Simulation summary

[r2SCAN on HSE06 geometries] zincite (zinc oxide), V_{O}-V_{Zn} complex, charge +2, spin 1, about Cs symmetry, nucleus: Zn with 4 O at 1.94 to 2.01 Å, 2.01 Å from the atom with the most spin, mean of 2 alike, the lower in isotropic coupling's size of 2 such (remark: the isotropic part lacks core polarization): isotropic part of the zinc-67 hyperfine coupling = -10.2 MHz, ⁶⁷Zn anisotropic hyperfine constant b (A∥ = a + 2b) = -1.11 MHz
[DD-PBE0 on HSE06 geometries] IGZO in P2/m, V_{Ga}, Ga and Zn ordered in rows, charge 0, spin 1/2, about C1 symmetry, nucleus: Zn with 5 O at 1.95 to 2.24 Å, 2.94 Å from the atom with the most spin (remark: the state is in doubt; the isotropic part lacks core polarization): isotropic part of the zinc-67 hyperfine coupling = -6.31 MHz, ⁶⁷Zn anisotropic hyperfine constant b (A∥ = a + 2b) = -0.41 MHz